DFT results

Task: estimate the PBEsol on r²SCAN+rVV10 geometries result for a free-standing (101) film of 8 cation layers cut from polar orthorhombic (Pca21) HfO2 (polar axis c, with 1 HF taken up on each face per 36 Å² cell) (remark: not checked against measurements; includes the effect of the field from its faces' net charge; the bare film is only metastable; it may have no barrier to the lower form; only metastable).
Answer: ΔE_ads per HF vs. the bare slab (exothermic if negative) -2.825 eV